CeS2 (space group Fm-3m)
functional: r2SCAN, Reuss's bound at 300 K
Reuss bulk modulus KR at room temperature (r2SCAN): 79 GPa